Calculated properties

crystal  space group  system  theory  remark  result
B2 MgRh  -  (001) single crystal, in-plane transport perpendicular to [100], fully diffuse surface scattering (p = 0)  r²SCAN + a Boltzmann size-effect model  not checked against measurements; its bulk resistivity comes from a calculation that missed its lab check  thin-film resistivity at 295 K (5 nm thick) 10.9 μΩ cm; thin-film resistivity at 295 K (10 nm thick) 7.68 μΩ cm; thin-film resistivity at 295 K (20 nm thick) 5.91 μΩ cm
Au3In  Pmmn  (111) top surface, current in that plane and perpendicular to [10-1], single crystal with fully diffuse surfaces, with the a axis shorter than b  r²SCAN + a Boltzmann size-effect model  not checked against measurements; its bulk resistivity comes from a calculation that missed its lab check  thin-film resistivity at 295 K (5 nm thick) 20.8 μΩ cm; thin-film resistivity at 295 K (10 nm thick) 16.3 μΩ cm; thin-film resistivity at 295 K (20 nm thick) 13.9 μΩ cm
LiNi2Si  Fm-3m  (001) single crystal, transport along [110], fully diffuse surface scattering (p = 0)  r²SCAN + a Boltzmann size-effect model  not checked against measurements; its bulk resistivity comes from a calculation that missed its lab check  thin-film resistivity at 295 K (5 nm thick) 13.9 μΩ cm; thin-film resistivity at 295 K (10 nm thick) 10.5 μΩ cm; thin-film resistivity at 295 K (20 nm thick) 8.52 μΩ cm
Zr4Al3  P6/mmm  single-crystalline, specularity parameter p = 0, average over crystal orientations  RPBE + a Boltzmann size-effect model  not checked against measurements; its bulk resistivity comes from a calculation that missed its lab check  thin-film resistivity at 295 K (5 nm thick) 48.1 μΩ cm; thin-film resistivity at 295 K (10 nm thick) 38.0 μΩ cm; thin-film resistivity at 295 K (20 nm thick) 32.9 μΩ cm; thin-film resistivity at 295 K (50 nm thick) 30.0 μΩ cm
C49 TiSi2  Cmcm  (110) top surface, current along [001], single crystal with fully diffuse surfaces  r²SCAN + a Boltzmann size-effect model  not checked against measurements; its bulk resistivity comes from a calculation that missed its lab check  thin-film resistivity at 295 K (5 nm thick) 28.5 μΩ cm; thin-film resistivity at 295 K (10 nm thick) 21.2 μΩ cm; thin-film resistivity at 295 K (20 nm thick) 17.1 μΩ cm
MgPd5P  P4/mmm  (101) single crystal, in-plane transport perpendicular to [010], fully diffuse surface scattering (p = 0)  r²SCAN + a Boltzmann size-effect model  not checked against measurements; its bulk resistivity comes from a calculation that missed its lab check  thin-film resistivity at 295 K (5 nm thick) 29.9 μΩ cm; thin-film resistivity at 295 K (10 nm thick) 20.1 μΩ cm; thin-film resistivity at 295 K (20 nm thick) 14.8 μΩ cm
Heusler Ni2HfAl  -  (001) single crystal, in-plane transport perpendicular to [110], fully diffuse surface scattering (p = 0)  r²SCAN + a Boltzmann size-effect model  not checked against measurements; its bulk resistivity comes from a calculation that missed its lab check  thin-film resistivity at 295 K (5 nm thick) 43.2 μΩ cm; thin-film resistivity at 295 K (10 nm thick) 40.9 μΩ cm; thin-film resistivity at 295 K (20 nm thick) 39.7 μΩ cm
D022 HfGa3  I4/mmm  averaged over orientations, single crystal with fully diffuse surfaces  PBEsol + a Boltzmann size-effect model  not checked against measurements; its bulk resistivity comes from a calculation that missed its lab check  thin-film resistivity at 295 K (5 nm thick) 24.9 μΩ cm; thin-film resistivity at 295 K (10 nm thick) 18.3 μΩ cm; thin-film resistivity at 295 K (20 nm thick) 14.7 μΩ cm; thin-film resistivity at 295 K (50 nm thick) 12.5 μΩ cm